Calculated properties

[BEEF-vdW on rescaled rev-vdW-DF2 geometries] Si/Ti-terminated TiSi(210) with one Si atom 3.4 Å below the surface replaced by Sb, in the b < c < a setting (remark: the same calculation in rev-vdW-DF2 missed its lab check on pure metals): substitution energy (Sb taken from gaseous SbH3 minus 3/2 H2, Si returned to solid Si) = 0.76 eV, segregation energy (from the like site 5.0 Å deep, negative if this site is favored) = 0.08 eV
[PBEsol on r2SCAN geometries] Ge_Ta in a-Ni50Ta50, avg. over sites (remark: not checked against measurements; a learned potential made the glass; only 2 sites gave a value): substitution energy (against bulk Ge and bulk Ta) = -0.72 eV
[BEEF-vdW on rescaled rev-vdW-DF2 geometries] Zn in place of one Ru atom in the top plane of the Al/Ru-terminated RuAl(110) surface (remark: the same calculation in rev-vdW-DF2 missed its lab check on pure metals): substitution energy (Zn taken from solid Zn, Ru returned to solid Ru) = -0.50 eV, segregation energy (from the like site 4.2 Å deep, negative if this site is favored) = -1.11 eV
[BEEF-vdW on rescaled rev-vdW-DF2 geometries] one Rh-for-Si substitution 4.1 Å deep in NbSi2(10-12) with Si termination (remark: the same calculation in rev-vdW-DF2 missed its lab check on pure metals): substitution energy (Rh taken from solid Rh, Si returned to solid Si) = 1.39 eV